Calculated properties

When the (110) surface of Ag3Cu7 (space group Pmmm) (8.1 Å film) is calculated with r2SCAN (remark: doubtful: the cells may differ in a second way, such as a distortion that only some of them made, so their differences needn't come from the stated change), the work function Φ is 4.59 eV. We ran r²SCAN+SOC on YHg₃(101̄0) surface (space group P6₃/mmc) (11.3 Å thick layer) and found that its work function Φ is 3.59 eV. We ran HSE06 on the (100) surface of MgGa2Al2 (space group I4/mmm) (4.1 Å film) and found that its work function Φ is 4.10 eV. When the (010) surface of Ca3YHf2As6 (space group C2/m) (17.8 Å film) is calculated with r²SCAN+SOC, the work function Φ is 4.64 eV. We ran PBEsol on the (010) surface of Ca2AuGa (space group Amm2) (4.1 Å film) and found that its work function Φ is 2.45 eV. When V₄W(0001) surface (space group R3̄m) (13.0 Å thick layer) is calculated with LDA, the work function Φ is 4.09 eV. We ran HSE06 on the (0001) surface of MoIr3 (space group P63/mmc) (8.7 Å film) and found that its work function Φ is 5.44 eV. We ran optB86b-vdW on a film, in (110) orientation, of Ti₃TaNb (slab thickness of about 10 Å, indexed in the ordered cell, Nb atoms nearest the surface replaced with Hf) and found that its work function Φ is 3.68 eV. When a (100) film of BaNi2Si (about 10 Å thick, with Sr for the outermost Ba) is calculated with PBEsol, the work function Φ is 3.32 eV. When Pd₅Ag₇(1 0 0) surface (space group C2/m) (6.4 Å thick layer) is calculated with r2SCAN, the work function Φ is 4.75 eV. We ran HSE06 on the (1 0 0) face of molybdenum diphosphide (MoP₂) (space group Cmc2₁) (7.8 Å thick layer) and found that its work function Φ is 4.16 eV. We ran HSE06 on Ag₂CuZn₃(0 1 0) surface (space group Cmmm) (19.0 Å thick layer) and found that its work function Φ is 4.59 eV. We ran PBEsol on Hf₂TiMoN₂(0 1 0) surface (space group Amm2) (11.2 Å thick layer) and found that its work function Φ is 3.78 eV. We ran PBEsol on the (11-20) surface of V4AuC2S (space group P-6m2) (6.0 Å film) and found that its work function Φ is 4.29 eV. We ran PBEsol on Mn₂Fe₂Co(112̄0) surface (space group R3m) (4.8 Å thick layer) (remark: doubtful) and found that its work function Φ is 4.30 eV. When Ti₂Al(101̄0) surface (space group P6̄2m) (8.7 Å thick layer) is calculated with HSE06, the work function Φ is 3.41 eV. We ran HSE06 on VW₂Ge₃Si₃(1 1 0) surface (space group I4mm) (4.6 Å thick layer) and found that its work function Φ is 4.56 eV. When the (100) surface of ZrNiSi (space group Imm2) (7.8 Å film) is calculated with r2SCAN, the work function Φ is 4.28 eV. When the (10-10) surface of NiRhF6 (space group R-3) (4.3 Å film) is calculated with PBEsol, the work function Φ is 7.44 eV. When Mg₃MoN₃(0 0 1) surface (space group Cmcm) (8.9 Å thick layer) is calculated with r2SCAN, the work function Φ is 3.18 eV. We ran r2SCAN on LiSnS₂(101̄0) surface (space group R3̄m) (6.5 Å thick layer) and found that its work function Φ is 4.63 eV. When V₃Cr₅(1 1 0) surface (space group P4/mmm) (4.0 Å thick layer) is calculated with r²SCAN+rVV10, the work function Φ is 4.82 eV. When a (110) film of NbMo (about 9 Å thick, with Ta for the outermost Nb) is calculated with PBEsol, the work function Φ is 4.65 eV. When a (100) film of ZrAuCu (about 8 Å thick, with Pt for the outermost Au) is calculated with r2SCAN (remark: doubtful), the work function Φ is 3.99 eV. We ran r²SCAN+SOC on Ba₃SnN(112̄0) surface (space group P6₃/mmc) (7.6 Å thick layer) and found that its work function Φ is 2.18 eV. When Ca₂AlF₈(1 0 0) surface (space group C2/m) (13.1 Å thick layer) is calculated with LDA, the work function Φ is 7.66 eV. When a film, in (100) orientation, of Mn₃Ga₂Al₂ (slab thickness of about 8 Å, indexed in the ordered cell, Al atoms nearest the surface replaced with Tl) is calculated with PBEsol, the work function Φ is 4.32 eV. When TaNbC₂(1 0 1) surface (space group I4₁/amd) (4.0 Å thick layer) is calculated with HSE06, the work function Φ is 3.20 eV. When Fe₃Co₂Pd(1 1 0) surface (space group P4/mmm) (7.7 Å thick layer) is calculated with PBEsol, the work function Φ is 4.82 eV. When the (101) surface of Ni4Au3 (space group I4/mmm) (8.2 Å film) is calculated with PBEsol, the work function Φ is 4.93 eV. We ran rMS-RPBEl on SrIrBN(1 0 0) surface (space group P4/nmm) (5.6 Å thick layer) and found that its work function Φ is 3.35 eV. When the (001) surface of Au3CuIn (space group P21/c) (8.3 Å film) is calculated with HSE06, the work function Φ is 4.41 eV.